DFT results

Task: estimate the r2SCAN+rVV10 result for cubic BaF2 (111) deposited on tetragonal BaO2 (001).
Answer: separation work 0.595 J/m2, d_min (film–substrate) 2.69 Å and interfacial dipole -0.0102 eV

Task: estimate the r2SCAN+rVV10 result for InSe (0001) (P63/mmc) deposited on hexagonal MoS2 (0001).
Answer: separation work 0.244 J/m2, d_min (film–substrate) 3.47 Å and interfacial dipole 0.0311 eV

Q: What does r2SCAN+rVV10 give for cubic NdCd (111) deposited on hexagonal GaN (10-10), fit 2 (remark: this method failed a lab check: work of separation)?
A: The separation work is 2.18 J/m2.

Q: What does r2SCAN+rVV10 give for cubic Pt (100) deposited on tetragonal ZrAl3 (001)?
A: The separation work is 6.55 J/m2, the d_min (film–substrate) is 2.50 Å and the work function difference (Pt minus ZrAl3) is 1.53 eV.

Q: What does r2SCAN+rVV10 give for cubic RbBr (110) deposited on monoclinic La2SiO5 (100), fit 2?
A: The separation work is 0.539 J/m2, the d_min (film–substrate) is 2.81 Å and the interfacial dipole is 0.462 eV.

Task: estimate the r2SCAN+rVV10 result for Fm-3m SrF2(111) on Fm-3m CaO(100).
Answer: separation work 0.625 J/m2, d_min (film–substrate) 2.34 Å and interfacial dipole 0.247 eV

Task: estimate the r2SCAN+rVV10 result for cubic ScPt3 (111) deposited on rhombohedral Al2O3 (0001) (remark: this method failed a lab check: work of separation).
Answer: separation work 1.73 J/m2

Task: estimate the r2SCAN+rVV10 result for monoclinic Ga2O3 (100) deposited on tetragonal AuBr (001).
Answer: separation work 0.265 J/m2, d_min (film–substrate) 3.19 Å and interfacial dipole 0.277 eV